Calculated properties

CoGaGe (space group F-43m) was studied in DFT-LDA, where its stiffness matrix element C44 equals 52.73 GPa, its Poisson's ratio νH in the Hill approximation equals 0.359, its longitudinal wave velocity of the polycrystalline aggregate equals 5.201 km/s, its transverse acoustic velocity vT in polycrystalline form equals 2.441 km/s and its Debye temperature ΘD from the average sound velocity equals 339.2 K.
Ca₂LaNbO₆ (space group C2/m) was studied in r2SCAN meta-GGA, where its hole effective mass mh* harmonically averaged over directions equals 2.251 m0 and its largest normal-mode wavenumber at the simulation cell's Brillouin-zone center equals 753.6 cm⁻¹.